Computed values

Within r²SCAN, NaCuPtO₄ (Imma, orthorhombic) is found to have an energy separation to the next valence band of the same spin of 0.11 eV.
TlMo₂O₂Cl₇ (P-1, triclinic) was studied in r2SCAN+U+rVV10, where its energy separation to the next valence band of the same spin equals 0.07 eV.